1. amorphous ternary oxide containing indium and zinc in a mole ratio of 2 to 1, In atom (neighbours O at 2.07, 2.16, 2.18, 2.20, 2.27 and 2.45 Å; nearest metal In at 3.12 Å), melt-quench model no. 3, without defects: r2SCAN ΔSCF (remark: not checked against measurements; a learned potential made the glass) core-electron binding energy shift ΔCEBE of In 3d from the In mean in the defect-free film -0.34 eV
2. BN (F-43m), C–O complex (C_{B}–O_{N}), charge -1, spin 1/2, about Cs symmetry, nucleus: C with 2 N at 1.43 Å and 1 B at 1.58 Å, part of the defect and with the most spin: PBEsol on HSE06 geometries isotropic HFCC for ¹³C 257 MHz, dipolar ¹³C hyperfine coupling constant T (A∥ = a_iso + 2T) 68.4 MHz, N↑ − N↓ in the atom's Voronoi cell 0.587 electrons
3. amorphous In-Ga-Zn oxide (In:Ga:Zn = 3:1:1), In atom (bonded to 6 O; 3.60 Å from the defect) at interstitial H (charge -1; as H on metal; nearest metals Zn at 1.6 Å, In at 2.0 Å, In at 2.7 Å, Ga at 3.1 Å and In at 3.4 Å): r²SCAN (remark: such values missed their lab check, which had only other elements; a learned potential made the glass; usually not the lowest form at this charge) ¹¹⁵In quadrupole coupling C_Q (eQV_zz/h) 129 MHz, EFG tensor asymmetry 0.82
4. (0001)-oriented α-Al2O3 with a hydroxylated surface (15.3 bridging OH sites/nm²), band of the bend of CH bonded to two C and Ru (mixed with the C-C stretch of CH bonded to two C and Ru; the 3rd highest in wavenumber of 5 such; 2 modes per cell) at the reacting site after the step O-H* + RuCp2 → O-Ru(C5H5)* + CpH, in-plane cell area of 1.4 nm²: PBEsol (remark: such values missed their lab check in r2SCAN+rVV10; the product may have lower forms) intensity-weighted band center in the harmonic approximation 970 cm-1
5. wurtzite AlN, Hf–Y complex (Hf_{Al}–Y_{Al}), charge -1, spin 1, about Cs symmetry, nucleus: N with 2 Al at 1.80 Å, 1 Hf at 2.12 Å and 1 Y at 2.20 Å, 2.12 Å from the atom with the most spin: HSE06 smallest-magnitude principal value of the ¹⁴N hyperfine tensor 0.19 MHz, nitrogen-14 hyperfine interaction tensor eigenvalue with the middle absolute value 0.45 MHz, largest-magnitude principal value of the ¹⁴N hyperfine tensor -2.61 MHz, core spin-polarisation contribution to the ¹⁴N Fermi contact term -0.95 MHz
6. rutile SnO2 (P42/mnm), interstitial Mg, charge +2, no free-carrier scattering, 1e20 defects/cm³, averaged over directions: r2SCAN + T-matrix and Boltzmann transport (remark: this method missed its lab check on dopants that give free carriers; the defect's scattering is probably a little low) lattice thermal conductivity κL at 300 K with the defect modeled as a massless force-constant perturbation 32.4 W/(m K)
7. bixbyite In2O3, Mg–N complex (Mg_{In}–N_{O}), charge +1, C1 symmetry, local vibrational mode: the 2nd highest of 2, in a phonon gap: HSE06 at r2SCAN's lattice (remark: its lab check passed, but had no case like this; may lie within the host's longitudinal optical band) vibrational frequency in the harmonic approximation 270 cm-1
8. wurtzite ZnO (P63mc), Ag–N complex (Ag_{Zn}–N_{O}), charge +2, spin 1, about Cs symmetry, nucleus: Zn with 4 O at 1.92 to 2.11 Å, 2.89 Å from the atom with the most spin, mean of 2 alike: r2SCAN on HSE06 geometries CQ(⁶⁷Zn) 40.1 MHz, N↑ − N↓ in the atom's Voronoi cell 0.016 electrons